Computed values

Compound; Symmetry; System; Method; DOS near E_F (about ±0.4 eV) [states/eV per atom]
NbCrS4; No. 65; no spin; DFT-PBE; 0.820